Computed values

According to B3LYP-D4/C-PCM, the TaO(OH)2-OTaO(OH)2 cluster model of Ta2O5 at the second transition state of Ta–O cleavage by F⁻(aq) (no further explicit waters, etchant at 1 mol/L, a path on which the metal first binds the new group; at this point: Ta-O breaks) has a Ta-O bond distance (bond to the leaving group) of 3.196 angstrom and an abs(ν_imag) of 60 cm⁻¹.
At the DFT-PBEsol level, magnesium and hafnium co-doped Al0.75Sc0.25N, rocksalt phase, at 8.33% and 8.33% of the cation sites, respectively (zero external stress, random alloy modelled by one Al28Sc12Hf4Mg4N48 SQS) (remark: the same calculation in r2SCAN+rVV10 missed its lab check) shows an energy above the wurtzite phase of -17.2 meV per formula unit.
According to r²SCAN+rVV10, the reaction Hf-O + CH3OH → Hf-OCH3 + H-O of one molecule with one Hf-O bond in HfSiO4 in the amorphous state (one site selected for low TS energy, d(Hf–O) = 2 Å, ∠Hf–O–Si = 164°, attacked Hf with 6 O neighbors, leaving O with 1 Si and 1 Hf) (remark: barely checked against measurements; a learned potential made the glass; other bonds change too; probably about 0.2 eV too low, to judge by coupled cluster on molecules; the search is unsure in glasses with a metal; includes the molecule's move from another atom, where it may react more easily) has an activation energy relative to the molecule's lowest-energy state next to the bond of 0.35 eV.
According to DFT-r2SCAN, CdTe [F-43m, #216] (under [111] uniaxial compressive stress) has a lowest phonon frequency at 16% compressive strain (small-supercell wavevectors, translational modes excluded, negative if imaginary) of 0.77 THz, a lowest phonon frequency at 22% compressive strain (small-supercell wavevectors, translational modes excluded, negative if imaginary) of 0.69 THz and a lowest phonon frequency at 24% compressive strain (small-supercell wavevectors, translational modes excluded, negative if imaginary) of 0.59 THz.
According to optB88-vdW//rev-vdW-DF2, the reaction CH2C(O)O* + O* → CHC(O)O* + OH* on Pt(111) (remark: the same calculation in rev-vdW-DF2 missed its lab check) has an Ea relative to separately adsorbed reactants of 1.32 eV.
According to RPBE at r²SCAN's lattice, a pair made of carbon substituting for aluminum and zinc substituting for aluminum in corundum (Al2O3) (C1 geometry, q = +1) has a mean C–O distance (defect C to 3 O neighbours) of 1.304 angstrom.
According to ωB97M-V/C-PCM//B3LYP-D4, the cleavage of the Si–O bond by H3PO4 in water for the Si(OSiH3)F2-OSiH3 cluster model of SiO2 (associative pathway, 4 additional explicit waters, etchant concentration 1 mol/L) (remark: this method missed its lab check; in ωB97M-V/SMD it lies below a neighboring minimum, so is no barrier from that side) has a relative Gibbs energy of TS2 (hydrogen transfer, 25 °C, separated reactants as zero) of 53.0 kJ mol⁻¹.
According to optB86b-vdW on r²SCAN geometries, osmium substituting for niobium in NbN [P-6m2, #187] (Δμi ≤ 0 and vacancy E_f ≥ 0 as the only bounds on the rich limits, no limits from other compounds) (remark: not checked against measurements) has a solution energy of Os under Nb-rich conditions, relative to bulk Os of 4.52 eV and a solution energy of Os under N-rich conditions, relative to bulk Os of 1.85 eV.
According to DFT-HSE06, O at an interstitial site in amorphous In-Ga oxide (In:Ga = 1:1 at. ratio) (at a site where it rests at charge 0 as a peroxide ion, with O bonded to In at 2.17 Å, In at 2.19 Å, and O bonded to Ga at 1.96 Å, Ga at 2.20 Å, In at 2.29 Å, Fermi level at the conduction band minimum, against ½O2) (remark: a learned potential made the glass; not checked against measurements, and a related check on crystals missed; one site in one model; includes a lasting rearrangement of the glass) has a formation energy in charge state -2 of -0.91 eV.
According to r²SCAN with a full core hole, an O atom (neighbours Zn at 2.07 Å (which has 4 O), In at 2.12 Å (5 O), In at 2.14 Å (6 O), In at 2.15 Å (5 O)) in non-crystalline In-Zn oxide of metal composition In:Zn = 2:1 (pristine, quenched model 4, 1 eV broadening, energies calibrated against the measured ZnO peak) (remark: not checked against measurements; a learned potential made the glass) has a peak absorption cross section at the oxygen K edge (1st peak out of 2) of 0.87 Mb and an O K-edge absorption cross section at the 2nd of 2 peaks of 0.87 Mb.
At the r²SCAN ΔSCF on r²SCAN+rVV10 geometries level, a C atom (in C3H9Si; bonded to 3 H and Si; one of 3 alike) of the adsorbed product of the step O-H* + SiMe3(NMe2) → O-SiMe3* + HNMe2 on hydroxylated wurtzite ZnO(10-10) with 3.0 on-top OH, 3.0 μ-OH and 3.0 H2O per square nanometre (0.75 nm⁻² coverage) (remark: its lab check passed, but had no case like this; the product may have lower forms) shows a C 1s BE (vs. E_vac of the adsorbate-free surface, one-point calibration to experiment) of 288.63 eV.
At the r²SCAN+rVV10 level, an orthorhombic (Pca2_1) Hf0.5Zr0.5O2(001) ferroelectric capacitor with Ta-terminated TaN(111) electrodes at zero bias (8 cation planes thick, ordered alloy, rock-salt TaN strained to fit the film, abrupt single-domain model, polarization counted from cubic fluorite, with 1/2 O removed and 1/2 F added for each outermost cation at its top interface, polarized toward the top interface) (remark: not checked against measurements) shows an average out-of-plane polar cation–anion displacement in the bulk of 0.29 angstrom.
At the rev-vdW-DF2 level, an ordered monolayer of the thiol C11H22S (R-SH → RS* + ½ H2, R = undec-10-enyl) on clean cobalt (0001) surface (surface density 3.81 molecules per nm², 1 in each cell) (remark: this kind of calculation missed its lab check; such changes were mostly too negative) shows a Φ_coated − Φ_uncoated of -1.64 eV.
According to HISS, a regular N atom (as a self-trapping site) near the interface of SiO2 on Si3N4 (6.2 Å into the amorphous Si3N4 from interface 2, at a site bonded to 3 Si, Fermi level at the VBM of amorphous Si3N4) (remark: one site in one model; not checked against measurements) has a ΔEf for charge 0 relative to the neutral site as built of 0.00 eV.
At the DD-r²SCAN level, Hf on La's site next to Sr on La's site in hexagonal La2O3 [P-3m1] (in its lowest form at each charge) (remark: depends on the cell's size; not checked against measurements) shows a V_rel (q = -2, EF = VBM) of 5.0 Å^3 and a relaxation volume at charge -2, Fermi level at the bottom of the conduction band of 4.0 Å^3.
At the PBEsol ΔSCF on HSE06 geometries level, an As atom (bonded to 1 H at 1.52 Å, 1 Ga at 2.45 Å and 2 In at 2.60 to 2.61 Å; bonded to the added H; 9.4 Å into the In0.5Ga0.5As from the other interface) at As on Ga's site with added H (charge +1; 8.8 Å into the In0.5Ga0.5As from the interface) in a stack of Al2O3 on arsenic-terminated (001) In0.5Ga0.5As (remark: atoms' shifts narrowly missed their lab check; one small model of the interface; the alloy is an ordered stand-in) shows an As 3d BE shift vs. the same atom without the defect of 0.03 eV, an As 3d core-level shift in the initial-state approximation, with respect to the same atom in the absence of the defect of -0.08 eV and a final-state relaxation contribution to the As 3d BE shift vs. the same atom with no defect of 0.11 eV.
According to DFT-r2SCAN, an O atom (bonded to 2 Ga and 2 Zn; 2.90 Å from the defect) at interstitial H (charge -1; as H on metal; nearest metals Zn at 1.6 Å, In at 2.2 Å, Zn at 2.6 Å, Ga at 2.7 Å and Ga at 3.1 Å) in amorphous In-Ga-Zn oxide (In:Ga:Zn = 1:3:6) (remark: not checked against measurements; a learned potential made the glass; usually not the lowest form at this charge; includes a lasting rearrangement of the glass; without the cell's charged background, about 0.2 eV higher per unit of positive charge; with the core hole its sign may differ) has an initial-state O 1s core-level binding energy shift relative to the O average in the defect-free film of 0.55 eV and a ΔEB(O 1s, initial state) with respect to the same site in the defect-free cell of 0.06 eV.
At the r²SCAN+rVV10//rev-vdW-DF2 level, the CH3CHNCH3–NiSi(010) adsorption system (nickel/silicon surface termination, Miller indices in the b < a < c setting) (remark: the same calculation in rev-vdW-DF2 missed its lab check) shows a ΔE_ads (negative for stable adsorption) of -2.61 eV and a formation energy relative to CH4(g), NH3(g) and H2(g) of 1.30 eV.
According to r²SCAN+rVV10//rev-vdW-DF2, SiHI2 adsorbed on Si-terminated Mo3Si(110) precovered with 5.9 I per nm² (1.35 nm² cell) (remark: the same calculation in rev-vdW-DF2 missed its lab check on clean surfaces; the layer rearranges into a higher form than its reference, and a lower one may exist; an adsorbed state may be short-lived) has a shift in adsorption energy vs. the clean surface (positive if weaker) of 2.26 eV.
According to ωB97M-V/SMD//B3LYP-D4 with 12 explicit outer waters, the reaction [Ti(OH)4(H2O)2] + C6H15NO3 ⇌ [Ti(C6H13NO3)(OH)2] + 4 H2O in aqueous solution (ligand, in any protonation state: triethanolamine) (remark: not checked against measurements, and ωB97M-V/SMD's mean absolute error on binding constants is 2.5 log units) has a log K value for the reaction at 25 °C of 11.4 and a ΔG° of reaction at 25 °C of -65.3 kJ mol⁻¹.
At the rev-vdW-DF2//r²SCAN+rVV10 level, the removal of one surface atom as Ru(g) on ruthenium (10-10) surface, bare before adsorption, with 4.4 × 10¹⁴ Br atoms/cm² adsorbed (simulation cell with a 0.92 nm² cross-section parallel to the surface) (remark: not checked against measurements; an upper bound; its electronic state is in doubt; r2SCAN+rVV10's magnetism here may be an artefact) shows a ΔE_removal at the most favorable site found, with any ligands drawn from the surface of 8.36 eV.
According to r²SCAN+rVV10 with HSE06 band edges, Ba on Mo's site in 2H-MoTe2 [P63/mmc] (in the growth that favours it most, with chemical potentials relative to the elements of -4.14 eV for Ba and -0.77 eV for Mo) (remark: not converged with the cell's size; the defect may not keep this charge in a larger cell; not checked against measurements) has an E_f(q = +2, EF = E_VBM) of 6.10 eV.
According to G0W0@r²SCAN + r²SCAN relaxation energies, an interstitial nitrogen atom in B-Nb2O5 (remark: a lower state may be missing; the guest may have taken a host atom's site; an unsure finite-size correction; the host's gap is unsure; a doubtful quasiparticle; not converged with the cell's size; not checked against measurements) has a (5+/3+) CTL above the VBM of 1.72 eV.
At the DFT-r2SCAN level, osmium substituting for titanium in RuTi [Pm-3m, #221] shows a q_Bader(Os) of -0.61 e, an Os magnetic moment of 0 μB, a relaxation volume of -1.3 Å^3, a nearest Os–Ru separation of 2.69 angstrom and a nearest Os–Ti separation of 2.99 angstrom.